{"formula": "L12 AuCu3", "sg": "Pm-3m", "case": "neutral Cu vacancy, 32-atom cell", "xc": "DFT (PBE)", "D(E) averaged from about 0.4 eV below to about 0.4 eV above EF [states/eV per atom]": 0.301}